With r2SCAN+rVV10, we obtain for a full inhibitor layer of trimethoxy(propyl)silane (bound by Si(nPr)(OMe)3 + H* → SiC5H13O2* + CH4O) on a-TiO2 slab with 4.1 surface OH per nm² (2.0 molecules per nm² in a 1.46 nm² surface cell) (remark: one patch of a glass that a learned potential made; sensitive to the site) an average silicon–oxygen distance for the bonds that attach the adsorbate to the surface of 1.63 Å, an average oxygen–titanium distance for the bonds that attach the adsorbate to the surface of 2.22 Å, a mean Bader (QTAIM) charge of a molecule's largest adsorbed fragment of 0.86 e and a shift in the slab cell's dipole moment on inhibitor coverage, relative to the uninhibited surface (positive end towards vacuum counted as positive) of 0.63 e Å. With r2SCAN+rVV10, we obtain for a full inhibitor layer of (dimethylamino)trimethylsilane (bound by SiMe3(NMe2) + H* → SiC3H9* + C2H7N) on wurtzite-type CoO(0001) surface with a bridging OH coverage of 5.7 nm⁻² (model of the native oxide of Co) (2.8 molecules per nm² in a 1.40 nm² surface cell) (remark: this layer may not form) an average silicon–oxygen distance for the bonds that attach the adsorbate to the surface of 1.64 Å, a mean Bader (QTAIM) charge of a molecule's largest adsorbed fragment of 0.79 e and a shift in the slab cell's dipole moment on inhibitor coverage, relative to the uninhibited surface (positive end towards vacuum counted as positive) of 0.59 e Å. Calculations on a full inhibitor layer of (dimethylamino)trimethylsilane (bound by SiMe3(NMe2) + H* → SiC3H9* + C2H7N) on α-cristobalite SiO2(101) with 4.9 single silanols per nm² (1.63 nm² cell, 2.5 molecules per nm²) with r2SCAN+rVV10 yield an average silicon–oxygen distance for the bonds that attach the adsorbate to the surface of 1.67 Å, a mean Bader (QTAIM) charge of a molecule's largest adsorbed fragment of 0.87 e and a shift in the slab cell's dipole moment on inhibitor coverage, relative to the uninhibited surface (positive end towards vacuum counted as positive) of 0.61 e Å. With r2SCAN+rVV10, we obtain for an inhibitor layer of (dimethylamino)trimethylsilane (bound by SiMe3(NMe2) + H* → SiC3H9* + C2H7N) on model native oxide of Mo: a-MoO3, 4.1 OH nm⁻² (0.7 molecules per nm² in a 1.46 nm² surface cell) (remark: one patch of a glass that a learned potential made) an average silicon–oxygen distance for the bonds that attach the adsorbate to the surface of 1.71 Å, a mean Bader (QTAIM) charge of a molecule's largest adsorbed fragment of 0.93 e and a shift in the slab cell's dipole moment on inhibitor coverage, relative to the uninhibited surface (positive end towards vacuum counted as positive) of 0.45 e Å.